r2SCAN gives Zr<sub>6</sub>ZnGa<sub>2</sub> (space group No. 189) a 4d-projected local density of states at the Fermi level per eV per zirconium atom of 1.26, a 3d-projected local density of states at the Fermi level per eV per zinc atom of 0.031, a 4s-projected local density of states at the Fermi level per eV per gallium atom of 0.016 and a 4p-projected local density of states at the Fermi level per eV per gallium atom of 0.38.

r2SCAN predicts that ZrNi2Pt (space group I-4m2) has a 4d-projected local density of states at the Fermi level per eV per zirconium atom of 0.31, a 3d-projected local density of states at the Fermi level per eV per nickel atom of 0.54 and a 5d-projected local density of states at the Fermi level per eV per platinum atom of 0.26.

r2SCAN predicts that YSc<sub>3</sub>Pd<sub>4</sub> (space group No. 123) has a 4d-projected local density of states at the Fermi level per eV per yttrium atom of 0.61, a 3d-projected local density of states at the Fermi level per eV per scandium atom of 0.71 and a 4d-projected local density of states at the Fermi level per eV per palladium atom of 0.18.

r2SCAN predicts that SrAg<sub>6</sub>P<sub>2</sub> (space group No. 123) has a 4d-projected local density of states at the Fermi level per eV per strontium atom of 0.35, a 4d-projected local density of states at the Fermi level per eV per silver atom of 0.059 and a 3p-projected local density of states at the Fermi level per eV per phosphorus atom of 0.44.

r2SCAN predicts that Ti<sub>4</sub>Mn<sub>3</sub>Cu (space group No. 123) has a 3d-projected local density of states at the Fermi level per eV per titanium atom of 0.73, a 3d-projected local density of states at the Fermi level per eV per manganese atom of 0.73 and a 3d-projected local density of states at the Fermi level per eV per copper atom of 0.24.

r2SCAN gives HfTaMo<sub>14</sub> (space group No. 65) a 5d-projected local density of states at the Fermi level per eV per hafnium atom of 0.25, a 5d-projected local density of states at the Fermi level per eV per tantalum atom of 0.29 and a 4d-projected local density of states at the Fermi level per eV per molybdenum atom of 0.44.

r2SCAN gives Y<sub>3</sub>Ni<sub>2</sub>Rh<sub>7</sub> (space group No. 166) a 4d-projected local density of states at the Fermi level per eV per yttrium atom of 0.28, a 3d-projected local density of states at the Fermi level per eV per nickel atom of 0.88 and a 4d-projected local density of states at the Fermi level per eV per rhodium atom of 0.81.

r2SCAN predicts that Ca<sub>2</sub>ZrPt<sub>7</sub>P<sub>3</sub> (space group No. 119) has a 3d-projected local density of states at the Fermi level per eV per calcium atom of 0.17, a 4d-projected local density of states at the Fermi level per eV per zirconium atom of 0.24, a 5d-projected local density of states at the Fermi level per eV per platinum atom of 0.30 and a 3p-projected local density of states at the Fermi level per eV per phosphorus atom of 0.30.

r2SCAN gives La12MgCu5 (space group Immm) a 5d-projected local density of states at the Fermi level per eV per lanthanum atom of 1.37, a 4f-projected local density of states at the Fermi level per eV per lanthanum atom of 0.13 and a 3d-projected local density of states at the Fermi level per eV per copper atom of 0.15.

r2SCAN gives Ni5GaB (space group P4/mmm) a 3d-projected local density of states at the Fermi level per eV per nickel atom of 0.77, a 4s-projected local density of states at the Fermi level per eV per gallium atom of 0.078, a 4p-projected local density of states at the Fermi level per eV per gallium atom of 0.16 and a 2p-projected local density of states at the Fermi level per eV per boron atom of 0.25.

r²SCAN+rVV10 predicts that Y3HfSb4 (space group P2/c) has a 4d-projected local density of states at the Fermi level per eV per yttrium atom of 0.33, a 5d-projected local density of states at the Fermi level per eV per hafnium atom of 0.69, a 5s-projected local density of states at the Fermi level per eV per antimony atom of 0.003 and a 5p-projected local density of states at the Fermi level per eV per antimony atom of 0.090.

r2SCAN predicts that HfCuIn (space group No. 63) has a 5d-projected local density of states at the Fermi level per eV per hafnium atom of 0.86, a 3d-projected local density of states at the Fermi level per eV per copper atom of 0.072, a 5s-projected local density of states at the Fermi level per eV per indium atom of 0.017 and a 5p-projected local density of states at the Fermi level per eV per indium atom of 0.17.